Calculated properties

Formula  System  Theory  Remark  per-cell infrared absorption intensity for light polarized normal to the surface [km/mol]
α-cristobalite SiO2(101) with 4.9 single silanols per nm²  band of the torsion of OH bonded to Si (one mode per cell) at the reacting site after the step O-HfCl3* + MeNH2 → O-HfCl2(NHMe)* + HCl (earlier: HfCl4 binds at O-H and loses Cl as HCl), 1.6 nm² cell  r2SCAN+rVV10  not checked against measurements; the product may have lower forms  1.0